Simulation summary

P3221 SiO2(01-11) on P63mc CdS(11-20)
functional: r2SCAN+rVV10
interfacial work of separation: 0.41 J m⁻²